| compound | symmetry | case | method | result |
|---|---|---|---|---|
| hexagonal NbZrN₂ | P6̄m2, #187 | - | DFT (r2SCAN) | DOS near EF (about ±0.2 eV) 0.366 states/eV per atom |
| tetragonal TaSbSe₅ | I4mm, #107 | - | DFT-PBEsol | DOS near EF (about ±0.2 eV) 0.435 states/eV per atom |
| hexagonal BeSiAs₂ | P6̄m2, #187 | - | DFT (LDA) | DOS near EF (about ±0.2 eV) 0.498 states/eV per atom; average vF 6.835 10⁵ m/s |
| B2 NiGa | Pm-3m | - | DFT-PBE | DOS near EF (about ±0.2 eV) 0.452 states/eV per atom; average vF 7.024 10⁵ m/s |
| rhombohedral BaTi₂HfO₆ | R32, #155 | - | DFT-PBE | DOS near EF (about ±0.2 eV) 0.381 states/eV per atom; spin polarization P close to the Fermi level 48.13 %; maximum spin magnetic moment on a single atom 0.567 μB |
| cubic Mg₃In | Pm3̄m, #221 | cell parameters taken from Ag₃In | SCAN | DOS near EF (about ±0.2 eV) 0.330 states/eV per atom; average vF 10.17 10⁵ m/s |
| ScPt3 | Pm-3m | on the lattice of GdPt3 | DFT (r2SCAN) | DOS near EF (about ±0.2 eV) 0.768 states/eV per atom; average vF 3.758 10⁵ m/s |
| NiAs-type PdSb | - | initialized in the P63/mmc phase | LDA (VWN) | DOS near EF (about ±0.2 eV) 0.468 states/eV per atom; average vF 7.623 10⁵ m/s |
| orthorhombic InSb | Immm, #71 | - | DFT-PBEsol | DOS near EF (about ±0.2 eV) 0.394 states/eV per atom; average vF 12.40 10⁵ m/s |
| β-NiZn | Pm3̄m, #221 | - | DFT (LDA) | DOS near EF (about ±0.2 eV) 0.556 states/eV per atom; average vF 5.002 10⁵ m/s |
| orthorhombic PdCuAuSn | Pmm2, #25 | - | r2SCAN+rVV10 | DOS near EF (about ±0.2 eV) 0.347 states/eV per atom |
| Ba2TaSnO6 | P4/mmm | at 2.5 GPa | r2SCAN+rVV10 | DOS near EF (about ±0.2 eV) 0.098 states/eV per atom |
| monoclinic Ba₂Ti₂N₃F₃ | Cm, #8 | +0.8% biaxial strain parallel to (010) | DFT-PBE | DOS near EF (about ±0.2 eV) 0.257 states/eV per atom; energy relative to the unstrained structure 0.720 meV atom⁻¹; half-trace of the in-plane stress tensor (compression negative) 1.056 GPa |
| rhombohedral RuNi | R3̄m, #166 | -1% biaxial strain parallel to (0001) | DFT-PBE | DOS near EF (about ±0.2 eV) 1.381 states/eV per atom; energy relative to the unstrained structure 4.683 meV atom⁻¹; half-trace of the in-plane stress tensor (compression negative) -5.854 GPa |
| hexagonal PdGe | P6₃/mmc, #194 | initial structure: NiAs type | DFT-PBEsol | DOS near EF (about ±0.2 eV) 0.401 states/eV per atom; average vF 8.355 10⁵ m/s |
| tetragonal La₂Rh₂Cd | P4/mbm, #127 | - | DFT-PBEsol | DOS near EF (about ±0.2 eV) 0.721 states/eV per atom |